Computed values

Calculations on dimethylbis(methylcyclopentadienyl)hafnium adsorbed on bare TiN(100) (1.78 nm² cell) with optB88-vdW//r2SCAN+rVV10 (remark: not checked against measurements) yield an E_ads of the molecule (negative = bound) of -1.21 eV.
With transition-state theory on ωB97M-V//r2SCAN+rVV10, we obtain for acetone adsorbed on amorphous HfO2 with 6.7 OH per nm² (1.19 nm² cell) (remark: not checked against measurements; one patch of a glass that a learned potential made) an activation energy of non-dissociative desorption at 250 °C (Arrhenius) of 1.00 eV, a log10 of the first-order rate constant for molecular desorption in s⁻¹ at 150 °C of 5.3, a log10 of the first-order rate constant for molecular desorption in s⁻¹ at 250 °C of 7.6, a log10 of the first-order rate constant for molecular desorption in s⁻¹ at 350 °C of 9.1 and a log10 of the first-order rate constant for molecular desorption in s⁻¹ at 450 °C of 10.2.